First-principles data

Within r2SCAN+U and HSE06, Sr2FeNbO6 in I4/m is found to have a static dielectric constant κ of 46.0. In experiments on SrFe0.5Nb0.5O3 (alloy), the static permittivity is 45 (ceramic, microwave frequency).
monoclinic K3La(AsO4)2 in P21, No. 4 was studied in r2SCAN (remark: without LO-TO splitting), where its maximum zone-center phonon frequency (no LO-TO splitting) equals 879 cm⁻¹.
rhombohedral Gd3InO6 (gadolinium indium oxide) in R-3, No. 148 was studied in PBEsol (remark: without LO-TO splitting), where its maximum zone-center phonon frequency (no LO-TO splitting) equals 579 cm⁻¹.
Within r2SCAN+U, orthorhombic FrNiAlF6 (francium nickel aluminum fluoride) in Imma, No. 74 is found to have a cV(298 K) of 0.435 J/(g K).
monoclinic La2Ru2Ga2C (lanthanum ruthenium gallium carbide) in C2/m, No. 12 was studied in r2SCAN, where its median phonon energy weighted by contribution to the resistivity at 77 K equals 10 meV.
Ta2Ni3S8 in Pbam was studied in r2SCAN + SOC (remark: The undoped crystal's own electrons and holes change the coefficient by 10 μV/K or more up to 10¹⁹ per cm³ at 600 K and up to 10²⁰ at 900 K, and the second set's often at heavier doping and lower temperature too. Those values, of which some even have their sign reversed, hang on the gap, and on giving electrons and holes the same relaxation time. r2SCAN usually makes a gap too narrow. HSE06 gives these bands a gap of 1.08 eV), where its undoped Seebeck coefficient at 600 K equals -455 uV/K and its undoped Seebeck coefficient at 900 K equals -334 uV/K.
Within r2SCAN+rVV10 and r2SCAN, monoclinic In3AsTeSe2 in Cm, No. 8 is found to have a single-crystal elastic constant C44 of 19.5 GPa, a single-crystal elastic constant C55 of 17.2 GPa, a single-crystal elastic constant C66 of 11.6 GPa, a single-crystal elastic constant C15 of 0.0 GPa, a single-crystal elastic constant C25 of 5.5 GPa and a single-crystal elastic constant C35 of -6.6 GPa.
monoclinic Ga2S3 in Cc, No. 9 (at 600 K) was studied in r2SCAN, where its frequency at 50% cumulative lattice thermal conductivity for 100 nm grains equals 55 cm⁻¹ and its frequency at 90% cumulative lattice thermal conductivity for 100 nm grains equals 106 cm⁻¹.